formula; system; theory; remark; Fermi-contact hyperfine coupling a for silicon-29 [MHz]; A_dip(²⁹Si) (A∥ = A_iso + 2A_dip) [MHz]
4H-silicon carbide; Mg substitutional on Si complexed with a Ti substitutional on Si, 4H polytype, charge 0, spin 1, on the quasi-cubic site of Si and the quasi-cubic site of Si, about C1 symmetry, nucleus: Si with 4 C at 1.84 to 1.88 Å, 3.78 Å from the atom with the most spin; PBEsol on HSE06 geometries; "the ground state is unsure; the isotropic part lacks core polarization"; 8.36; 0.20
silicon; substitutional Sn complexed with an interstitial Co atom, charge +1, spin 1, about C2v symmetry, nucleus: Si with 3 Si at 2.34 to 2.37 Å, 1 Co at 2.49 Å and 1 Sn at 2.57 Å, 2.49 Å from the atom with the most spin, mean of 2 alike; HSE06; the isotropic part lacks core polarization; -7.12; 1.01